First-principles data

* Fe$_{4}$B in Pm$\bar{3}$m: r2SCAN magnetic moment per atom 2.2 μB per atom; vs experiment: Fe4B (amorphous): saturation moment per atom 1.61 μB (4.2 K, total moment divided by Fe atoms, vibrating sample magnetometer)
* LaTh$_{3}$N$_{4}$ in Cmmm: r2SCAN magnetic moment per atom 0.0 μB per atom
* YHf2Ru3 in P4/mmm: PBEsol magnetic moment per atom 0.0 μB per atom
* Ti$_{5}$C$_{4}$O in R$\bar{3}$m: r2SCAN magnetic moment per atom 0.0 μB per atom